Calculated properties

bare Si(100), with buckled dimers (p(2×2)); HSE06+D3(BJ)//r²SCAN+rVV10 (remark: a thin slab's edges, which may be those of its other face); valence band maximum relative to the vacuum level -5.52 eV; conduction band minimum relative to the vacuum level -4.79 eV